Computed values

When the reaction O-Cu(hfac)* + H2 → O-CuH* + Hhfac (co-reactant's ligand exchange; following O-H* + Cu(hfac)2 → O-Cu(hfac)* + Hhfac; the grafted Cu is bonded to one O of the surface) on α-cristobalite SiO2(101) with 4.9 single Si-OH groups per nm² (surface cell area 1.63 nm²) is calculated with ωB97M-V//r2SCAN+rVV10 (remark: not checked against measurements), the adsorption energy prior to reaction, negative for binding is -0.25 eV, the energy of the separated products relative to the separated reactants is 1.42 eV, the E(adsorbed products) − E(separated reactants), before desorption is 0.96 eV and the desorption energy E_des (gaseous product) is 0.47 eV.